crystal, case, method, remark, Bader charge on La at the site of attack [e], Bader charge of the leaving oxygen [e], net Bader charge on the reacting molecule's attacking H [e], Bader charge of the transferred hydrogen [e]
La2Si2O7 (amorphous), "reaction La-O + H2 → La-H + H-O of one molecule with one La-O bond, typical 2.53 Å La–O bond, attacked La bonded to 8 O, leaving O to 4 La at angles 93°, 103°, 111° to the bond, transition state", r2SCAN+rVV10, a learned potential made the glass; other bonds change too, 2.18, -1.34, -0.60, 0.60